DFT results

Formula; Space group; Functional; Formation energy from the elements [eV per atom]
Cd3BeS4; Pmn21, #31; r2SCAN+rVV10; -0.88
Cs2GeBr6; Fm-3m; HSEsol; -1.25
SrAu3In3; Pmmn; r2SCAN; -0.56
NaY2C; P63/mmc; r2SCAN; -0.24
RbMoCl3; C2/c; r2SCAN+U+rVV10; -1.52
Mn2NBr; P4/mmm, #123; r2SCAN+rVV10; -0.49
NaCaVF5; C2/m, #12; r2SCAN+U; -3.41
Cs4SnCl6; P4/nmm, #129; r2SCAN+rVV10; -1.99
C4N4Se; P21/m, #11; r2SCAN+D4; 0.54
AcZnGe; P-6m2, #187; r2SCAN+rVV10; -0.74
BiMnTe2I; C2/m, #12; r2SCAN+rVV10; -0.47
K2CuNbSe4; Fddd, #70; r2SCANh; -1.15